First-principles data

crystal; space group; functional; remark; highest-frequency Γ mode without LO–TO splitting [cm-1]
CaZrWO6; P312; PET-OMat-S (machine-learned potential); without LO-TO splitting; 751
Ta4Ru2NiAl9; P4mm; PET-OMat-S (machine-learned potential); without LO-TO splitting; 372
Fe3Al2Si; P-3m1; PBEsol; without LO-TO splitting; 407
Mg3S2Te; Immm; PBEsol; without LO-TO splitting; 310
NbTi2Si3C6; P3m1; PET-OMat-S (machine-learned potential); without LO-TO splitting; 772
NaLi2MoF6; R-3; SevenNet-l3i5 (machine-learned potential); without LO-TO splitting; 487
YNi4SnAl2; R-3m; PBEsol; without LO-TO splitting; 357
Fe3Ni5; Cmmm; EAM (force field); without LO-TO splitting; 308